Computed values

MgTiO3 in I4/mcm by PBE+U (remark: doubtful) => orientationally averaged effective hole mass (harmonic average) 0.718 m0